## scheelite-type YVO4 (I4_1/a, #88), manganese substituting for yttrium
HSE06 results
transition level above valence band (+4/+1): 0.06 eV
transition level below conduction band (+4/+1): 4.34 eV
transition level above valence band (+1/0): 0.85 eV
transition level below conduction band (+1/0): 3.55 eV
transition level above valence band (0/-1): 1.48 eV
transition level below conduction band (0/-1): 2.92 eV